Ba2PrSbO6 (space group R-3), neutral Pr vacancy, 40-atom cell, from the pure elements by SevenNet-l3i5 (machine-learned potential) -> defect formation energy 11.18 eV
tetragonal Ti3Au4 (space group I4/mmm, No. 139), neutral Au vacancy (14-fold site), 35-atom cell, Au-rich growth conditions by MACE-MPA-0 (machine-learned potential) -> defect formation energy 1.67 eV
rhombohedral Ti3Pd2Al2 (space group R-3m, No. 166), neutral interstitial C, 28-atom supercell, referenced to the pure elements by hybrid DFT (HSE06) (remark: doubtful: it includes the strain energy of another functional's geometry) -> defect formation energy 0.86 eV
trigonal La3NiAl5 (space group P31m, No. 157), neutral Al vacancy (6-fold site), 27-atom supercell, referenced to the pure elements by MACE-MPA-0 (machine-learned potential) -> defect formation energy 1.87 eV
tetragonal CdSnS2 (space group P4/mmm, No. 123), neutral Cd interstitial, 32-atom supercell, referenced to the pure elements by DFT (r2SCAN) (remark: doubtful: it includes the strain energy of another functional's geometry) -> defect formation energy 2.34 eV
tetragonal TiWRu3Co3 (space group P4mm, No. 99), neutral Ti vacancy, 32-atom supercell, referenced to the pure elements by MACE-MPA-0 (machine-learned potential) -> defect formation energy 3.80 eV
tetragonal NaAlSi (space group P4/nmm, No. 129), neutral Na vacancy, 24-atom supercell, referenced to the pure elements by MS2 (remark: doubtful: it includes the strain energy of another functional's geometry) -> defect formation energy 1.17 eV
tetragonal Mg5LaAg4 (space group P4/mmm, No. 123), neutral Ag vacancy (site 1 of 2), 40-atom supercell, referenced to the pure elements by DFT (PBEsol) -> defect formation energy 0.87 eV